| compound | space group | case | theory | result |
|---|---|---|---|---|
| AgGa2AsSe2 | #119 | - | r2SCAN | lattice constant a 3.985 Å; lattice constant c 18.30 Å; density 5.488 g/cm³; mean distance to the nearest neighbour 2.478 Å |
| Ba2ZrNbO6 | #225 | at 4 GPa | PBEsol | density of states within about 0.2 eV of the Fermi level 0.200 states/eV per atom |
| Mg2PtPd | #123 | - | SCAN | volume 15 Å³/atom |
| NbNiPt | C2/c | +3% biaxial strain in the (001) plane | v2-sregTM | density of states within about 0.2 eV of the Fermi level 0.718 states/eV per atom |
| Ca2Ru | #225 | - | PET-OMAD-S (machine-learned potential) | shear modulus (Hill average) 8.60 GPa; Young's modulus (Hill average) 24.29 GPa; elastic constant C11 76.84 GPa; elastic constant C12 30.21 GPa; elastic constant C44 3.74 GPa; Poisson's ratio (Hill average) 0.411 |
| AlRu2B2 | #127 | - | HSE06 | volume 10 Å³/atom |
| Y2Pd4AlGa3 | Amm2 | - | r2SCAN | lowest optical phonon at the zone centre (negative if imaginary) 57.21 cm⁻¹ |
| Be4SO3 | #38 | -1% biaxial strain in the (001) plane | PBEsol | static dielectric constant 9 |